When an O atom (bonded to 2 In and 2 Zn at 1.96 to 2.22 Å) in amorphous InGaZnO4 of low density (5.24 g/cm³) (defect-free, quenched sample 3) is calculated with LAK on r²SCAN geometries (remark: such values missed their lab check; a learned potential made the glass), the electric quadrupole coupling constant C_Q of the O-17 nucleus is 2.57 MHz.

When an O atom (bonded to 1 In, 1 Ga and 1 Zn; 3.19 Å from the defect) at an O vacancy (charge 0; the missing O was bonded to 3 In and 1 Zn; nearest metals In at 1.9 Å, In at 2.2 Å, Zn at 2.3 Å, In at 2.3 Å and Zn at 3.2 Å) in amorphous In-Ga-Zn-O (In:Ga:Zn = 4:2:3) is calculated with r2SCAN (remark: such values missed their lab check; a learned potential made the glass; it may ionize in a larger cell), the electric quadrupole coupling constant C_Q of the O-17 nucleus is 5.18 MHz and the quadrupolar asymmetry is 0.50.